Calculated properties

HgCd3Cl4F4 (P-3m1)
functional: HSE06+D3
magnetic moment: 0.00 μB/atom